formula & symmetry & functional & result \\
\hline
1.4 µm thick AlInAs2 layer with a doping concentration of 3 × 10¹⁶ cm⁻³ & - & VASP (mBJ) & breakdown voltage 44.3 V; log10(J_tunnel) at V_BR -12.8 A/cm²; electron threshold energy for impact ionization 3.06 eV; drift velocity of electrons at breakdown 0.478 10⁷ cm/s; field required for a hole-initiated impact ionization coefficient of 10⁴/cm 0.511 MV/cm \\
MgMo2O7 & P21 & r²SCAN & E_f -2.28 eV atom⁻¹ \\
SrNbB4 & P6/mmm & PET-OMat, on slabs that it relaxed and DFT didn't & weighted surface energy of the Wulff shape (slabs relaxed by MLIP only) 1.00 J m⁻²; A_hkl/A_total of the dominant {hkl} form in the Wulff construction (MLIP-only slab relaxation) 56 %; flatness of the equilibrium crystal shape from slabs relaxed only with a machine-learned interatomic potential 2.94; elongation ratio of the Wulff construction (ML-potential-relaxed slabs, no DFT relaxation) 1; Wulff particle sphericity Ψ (slabs relaxed by MLFF only) 0.78 \\
NC–Si(O)(O)–S–Si–H dimers at +0.5% strain & - & VASP (PBE, initial state) & Si 2p CLS (right atom) 0.13 eV \\
Th2Ru2Al & Immm & r²SCAN & cell volume per atom 21.3 Å3/atom \\
NaBaBO3 & C2/m & r²SCAN & E_f -2.74 eV atom⁻¹ \\
TiNb4NiSn2 & I4/mcm & r²SCAN & E_f -0.26 eV atom⁻¹ \\
(11-20) BaAlSnH surface & P3m1 & r²SCAN+rVV10 & ionization energy 3.92 eV \\
InSbO4 & P-421m & r²SCAN+rVV10 & magnetic moment 0.00 μ_B/atom \\
CaScSn & I4/mmm & GGA-PBE & D_calc 3.96 g/cm3; atomization energy per atom 3.67 eV atom⁻¹; density of states at the Fermi energy 0.54 per eV per atom \\
TiRuP & P-62m & r²SCAN & magnetic moment 0.00 μ_B/atom \\
Ba2IrPtGa2 & P21 & r²SCAN+rVV10 & cell volume per atom 26.2 Å3/atom \\